First-principles data

compound	space group	case	method	remark	result
ordered YGaAl0.5In0.5N3	P1, No. 1	P1-ordered, unlike-pair fraction 57%	DFT-PBE	-	density ρ 5.341 g/cc; nearest-neighbor distance averaged over all atoms 2.011 Å; lattice parameter along the a axis 6.046 Å; length of lattice vector b 8.050 Å; c 8.067 Å
rhombohedral cesium germanium iodide	-	-	DFT-PBEsol	-	GH 8.96 GPa; Hill-averaged Young's modulus 22.63 GPa; elastic stiffness constant C11 32.97 GPa; elastic stiffness constant C12 10.42 GPa; elastic stiffness constant C13 9.61 GPa
Hf2 K1 O6 Sc1	Amm2, No. 38	-	mBJ	-	hole effective mass (harmonic mean over directions) 2.056 m_e
t-zirconia	-	-	DFT (r2SCAN)	-	energy relative to the fluorite phase -28.67 meV per atom
AlSbO3	Pm-3m	-	revPBE	-	incompressibility 179 GPa
ordered PbS0.25Se0.75	I4/mmm, No. 139	-	RPBE	doubtful: the gap is so narrow that the bands may be crossed or inverted	calculated energy gap 0.1 eV
In7NP6	Imm2	+2.4% shear strain between [010] and [001]	GFN1-xTB (tight binding)	-	E_strained − E_unstrained 1.489 meV per atom; shear stress component 0.789 GPa
F6 Pb2 Zn1	I4/mmm, No. 139	at 5 GPa	rVV10	-	volume change -5.743 %
Cd3Cu3P4	P-42m	-	DFT-PBE	-	V/N 20 A^3/atom
fluorite-type PtSn2	-	-	DFT (LDA)	-	incompressibility 119 GPa
KAgPdBr4	Pmmm	-	DFT-PBE	without LO-TO splitting	maximum zone-center phonon frequency (no LO-TO splitting) 247 cm-1
O9 Pb3 Ti2 Zr1	Pm, No. 6	-	MACE-MPA-0+D3(BJ) (machine-learned potential)	-	V/N 14 A^3/atom
HfRhGe	P-62m	at 6 GPa	SCAN	-	calculated energy gap 0.0 eV
Ag1 Cu1 S3 Th1	Cmcm, No. 63	-	r2SCAN+D4+SOC	doubtful	electron effective mass m* 1.39 m_e
Br2 Cs1 F1 Pb1	P4/mmm, No. 123	-	DFT (LDA)	-	formation energy from the elements -1.9 eV per atom
O4 Ti1 V1	I-4m2, No. 119	(110) biaxial strain, ε = +1.2%	DFT-PBEsol	-	lattice parameter along the a axis 3.743 Å; c 9.475 Å; density ρ 4.075 g/cc; nearest-neighbor distance averaged over all atoms 1.913 Å; shortest V nearest-neighbour distance 1.905 Å; maximum first-shell V–neighbour separation r_max 1.933 Å
ordered Ba0.5Ca0.5TiO3	I-42m, No. 121	-	PBE+U	-	V/N 13 A^3/atom
Mo5 N6 Ta1	Cm, No. 8	-	DFT-PBE	-	formation energy from the elements -0.4 eV per atom
TaSi4CGe4	Cm	-	PET-MAD-S 1.6 (machine-learned potential)	-	GH 37.27 GPa; Hill-averaged Young's modulus 97.95 GPa; Hill-averaged Poisson ratio 0.314; polycrystalline longitudinal sound velocity 5.179 km/s; aggregate shear-wave velocity VS 2.695 km/s; Debye temperature from elastic constants 334.8 K
Se4 Sn1 Zr1	P-3m1, No. 164	(0001) biaxial strain, ε = -2%	r2SCAN+D3(BJ)	-	V/N 25 A^3/atom
ordered Ga0.5Al0.5P	P3m1, No. 156	+1.6% [0001] uniaxial strain, lateral dimensions fixed	BLYP	-	hole effective mass (harmonic mean over directions) 0.257 m_e
zinc silicon nitride	R3m, No. 160	-	DFT-PBEsol	-	hole effective mass (harmonic mean over directions) 0.595 m_e; GH 93.14 GPa; Hill-averaged Young's modulus 239.4 GPa; elastic stiffness constant C11 336.2 GPa; elastic stiffness constant C12 122.6 GPa
Co3 Fe4 Mn1	Cmm2, No. 35	(001) biaxial strain, ε = -1.5%	MEAM (force field)	-	E_strained − E_unstrained 5.690 meV per atom; mean in-plane stress (negative in compression) -5.436 GPa
Sr2ZrTiO6	P4/mmm	-	SevenNet-l3i5 (machine-learned potential)	-	V/N 14 A^3/atom
Hf2 N5 Nb1 Ti2	R3m, No. 160	-	DFT-PBE	-	V/N 11 A^3/atom
Na5YSe2S2	P21	-	DFT (LDA)	doubtful: it includes the strain energy of another functional's geometry	formation energy from the elements -1.3 eV per atom
Pt1 Ta1 Te4	P2/m, No. 10	-	DFT (r2SCAN)	-	density of states N(E) averaged over approximately EF ± 0.2 eV 0.580 states/eV per atom
In4N2PSb	Cm	-	PET-OMat-S (machine-learned potential)	-	Debye temperature from elastic constants 235.3 K
N3 Nb1 Ta1 Ti1	Pmm2, No. 25	-	DFT-PBEsol	-	density of states N(E) averaged over approximately EF ± 0.4 eV 0.432 states/eV per atom
Au1 Li1 Mg1 Sn1	F-43m, No. 216	-	vdW-DF-cx	without LO-TO splitting	maximum zone-center phonon frequency (no LO-TO splitting) 310 cm-1
Ge4 Si3 Ta1	P-43m, No. 215	-	DFT-PBEsol	-	Hill-averaged Poisson ratio 0.367; polycrystalline longitudinal sound velocity 4.604 km/s; aggregate shear-wave velocity VS 2.112 km/s; Debye temperature from elastic constants 250.6 K
MgZnPI	P3m1	+1.6% biaxial strain in the (0001) plane	DFT (r2SCAN)	-	E_strained − E_unstrained 4.166 meV per atom; mean in-plane stress (negative in compression) 1.478 GPa